Calculated properties

## Sc6Te2Se (C2/m), (010) surface, 7.6 Å film
vdW-DF-cx results
DOS within ~0.2 eV of EF: 1.138 states/eV per atom

## trirutile-type nickel tantalate(001) surface, 18.0 Å film
DFT (r2SCAN) results
highest spin moment of any atom: 1.698 μB

## BaIrNiZn (R3m), Au substituting for Zn, 1 in 8
DFT (r2SCAN) results
DOS within ~0.4 eV of EF: 0.628 states/eV per atom

## Rb2NaNiF6(110) surface (Fm-3m), 11.8 Å film
DFT (PBEsol) results
remark: doubtful
vacuum work function: 5.6 eV